[transition-state theory with Eckart tunneling on PW6B95-D3(BJ)//ωB97X-D3(BJ)] gas-phase ligand exchange between Rh(CH₂CHCH₂)(CO)₂ and SiCl(CH₃)₃ to form RhCl(CO)₂ and Si(CH₂CHCH₂)(CH₃)₃ (remark: not checked against measurements): log10 k_HPL at 100 °C (k in cm³/molecule/s) = -32.3, log10 k_HPL at 200 °C (k in cm³/molecule/s) = -28.9, log10 k_HPL at 300 °C (k in cm³/molecule/s) = -26.7, log10 k_HPL at 400 °C (k in cm³/molecule/s) = -25.1
[LAK on r2SCAN geometries] amorphous oxide with a metal composition of In:Ga:Zn = 1:4:1, O atom (bonded to 1 In and 2 Ga; 3.35 Å from the defect) at an O vacancy holding one H (charge +1; as H on metal; the missing O was bonded to 3 Ga; nearest metals Ga at 1.7 Å, Ga at 1.9 Å, Ga at 2.4 Å, Ga at 3.6 Å and Ga at 3.8 Å) (remark: such values missed their lab check; a learned potential made the glass): ¹⁷O NMR quadrupolar coupling parameter C_Q = 4.19 MHz
[r2SCAN] Y on Nb's site in amorphous Ni60Nb40, mean over sites (remark: not checked against measurements; a learned potential made the glass; only 2 sites gave a value): E_sub (vs. bulk Y and bulk Nb) = 0.40 eV
[r2SCAN] amorphous In-Ga-O with In:Ga = 3:1, H atom (neighbours Ga at 1.69 Å (which has 4 O), In at 2.01 Å (5 O); nearest O at 2.37 and 2.47 Å) at interstitial H (charge -1; as H on metal; nearest metals Ga at 1.7 Å, In at 2.0 Å, Ga at 2.6 Å, In at 3.6 Å and Ga at 3.7 Å) (remark: such values missed their lab check, which had only other elements; a learned potential made the glass; usually not the lowest form at this charge): quadrupolar coupling C_Q(²H) = 0.048 MHz, EFG asymmetry parameter η = 0.39
[PBEsol ΔSCF on r2SCAN+rVV10 geometries] adsorbate-free Al(111), surface Al atom (bonded to 6 Al, and to N of the adsorbate; 0.9 Å above the adsorbate-free surface's top heavy atom) beside intact adsorbed HfCp(NMe2)3, areal coverage of 0.91 per square nanometer (remark: its lab check passed, but had no case like this): Al 2p3/2 binding energy (referenced to the Fermi level, calibrated to one measured line) = 73.11 eV, E_B(Al 2p3/2) − E_B(substrate Al 2p3/2) = 0.47 eV
[rev-vdW-DF2] reaction Mo(C6H6)2(g) + 2/3 Si3H8(g) → MoSi2(s) + C6H6(g) + 3 C2H2(g) + 8/3 H2(g) (remark: this method missed its lab check, putting depositions too far uphill): electronic energy of reaction = 3.76 eV, reaction free energy at 200 °C with each gas at 1 bar = 0.05 eV, reaction free energy at 300 °C with each gas at 1 bar = -0.64 eV, reaction free energy at 400 °C with each gas at 1 bar = -1.34 eV
[RPBE on r2SCAN geometries] hexagonal Ti₂AlC (#194), vacancy-mediated Li diffusion, substitutional on the Al site, paired with V_Al (remark: the same calculation in r2SCAN missed its lab check; a structure wasn't relaxed in its final electronic state; diffusion in real samples may be far faster): equilibrium-vacancy diffusion activation energy with μ_Al set to bulk Al = 3.52 eV
[r2SCAN ΔSCF on r2SCAN+rVV10 geometries] (0001) surface of AlN with three fluorine atoms for every four outermost aluminum atoms, surface Al atom (bonded to 3 N; 2.0 Å below the adsorbate-free surface's top heavy atom) beside intact adsorbed SiH2Cl2, areal coverage of 1.00 per square nanometer (remark: its lab check passed, but had no case like this; the slab has an unscreened polarization field; at best metastable, as a reacted form is lower; a bond of the surface opens): final-state contribution to the Al 2p3/2 core-level shift relative to the substrate peak = 0.21 eV
[r2SCAN+rVV10] InGaZnO₄ (amorphous, OH coverage 6.9 nm⁻²), reaction OH* + H2O2 → OOH* + H2O (surface group's replacement), simulation box cross-sectional area: 1.16 nm2 (remark: one patch of a glass that a learned potential made): ΔE_ZPE for the forward barrier from the adsorbed state = -0.04 eV, zero-point energy correction to the transition-state energy relative to the separated reactants = 0.05 eV, ZPE correction to E_ads (before reaction) = 0.08 eV, ΔE_ZPE of reaction, separated products minus separated reactants = -0.05 eV
[RPBE//r2SCAN+rVV10] otherwise bare GaN(101̄0), reaction Al(CH3)2* + H* → AlCH3* + CH4(g) (elimination from an adsorbed fragment; the group's CH3 leaves with the other site's H) at two bonded surface atoms (Ga-H and N-Al(CH3)2), slab model with a 1.32 nm² lateral cell (remark: not checked against measurements; the initial surface has a lower form; the surface rearranged as it relaxed): reaction energy to the separated products = 0.30 eV, reaction energy ΔE before by-product desorption, products adsorbed = 0.45 eV
[r2SCAN] Zr atom inserted into amorphous Cu₅₀Ta₅₀, seeded in the largest open-volume sites and relaxed, site-averaged (remark: a learned potential made the glass): Q_B(Zr) at the TS of the lowest-E_a hop = 1.30 e, volume of the Bader basin of Zr at the easiest hop's saddle = 14.2 Å³, magnetic moment on Zr at the transition state for the lowest-energy-barrier hop = 0 Bohr magnetons, d_NN(Zr) at the saddle point of the lowest-barrier hop = 2.54 Å
[r2SCAN molecular dynamics] surface obtained by adding 4.8 N atoms per nm² to bare Mo(110), recoil ejection of MoN from the surface, MoN incl. shared ligands, outward surface-normal recoil of 10.92 eV (one trajectory), 10 Mo-Mo, 1 Mo-N, 2 N-Mo surface bonds, Mo 0.94 Å below the top atom, 0.84 nm² cell, 0 K: ΔE_pot(t = 143.53 fs) = 8.71 eV, ΔE_pot(t = 191.17 fs) = 8.85 eV